Simulation summary

Y₃BiO₄Se₂ [Amm2, No. 38], -1% biaxial strain in the (010) plane
functional: PBE0@PBE
calculated minimum direct band gap: 3.772 eV

cubic Y2O3 [Ia-3]
functional: r2SCAN+D3(BJ)
calculated minimum direct band gap: 4.734 eV
experimental value: band gap 5.6 eV (cubic)

Tl3VSe4 [I-43m], -4.5% biaxial strain in the (001) plane
functional: GW (G0W0@PBE)
calculated minimum direct band gap: 1.994 eV

ordered SrZr₀.₅Ti₀.₅O₃ [P4/mcc, No. 124], +3% biaxial strain in the (001) plane
functional: HSE
calculated minimum direct band gap: 3.952 eV

ordered Sn₀.₅Si₀.₅C [P4̄m2, No. 115]
functional: GW (G0W0@PBE)
calculated minimum direct band gap: 2.595 eV

rutile ZnF2 [P42/mnm]
functional: HSE06@PBE
calculated minimum direct band gap: 6.099 eV
experimental value: band gap 7.0 eV

Al₂NP [P6̄m2, No. 187]
functional: HSE
calculated minimum direct band gap: 1.810 eV

ordered PbZr₀.₅Ti₀.₅O₃ [P4mm, No. 99]
functional: GW (G0W0@PBE)
calculated minimum direct band gap: 3.606 eV

RbKNb2O6 [P4/mmm], +0.8% uniaxial strain along [001]
functional: TPSS
calculated minimum direct band gap: 1.611 eV

YScInN3 [P3m1]
functional: GW (G0W0@PBE)
calculated minimum direct band gap: 2.948 eV

ScHf₂TaO₈ [I4̄, No. 82]
functional: rSCAN
calculated minimum direct band gap: 4.440 eV

HfSn₃O₈ [C222, No. 21], -2.25% biaxial strain in the (001) plane, other dimensions held
functional: PBE0@PBE
calculated minimum direct band gap: 5.447 eV

Cd2HgTe3 [C222]
functional: r2SCAN+rVV10
calculated minimum direct band gap: 0.427 eV

ordered PbZnS₁.₇₅Se₀.₂₅ [Cm, No. 8]
functional: HSE06@PBE
calculated minimum direct band gap: 2.659 eV

InScSTe₂, 2D form, -1% biaxial strain in its plane
functional: LDA
remark: doubtful: the gap is so narrow that the bands may be crossed or inverted
calculated minimum direct band gap: 1.103 eV

ordered K₀.₅Li₀.₅NbSe₂ [P3̄m1, No. 164], +1% uniaxial strain along [11-20]
functional: GGA-PBEsol
calculated minimum direct band gap: 1.291 eV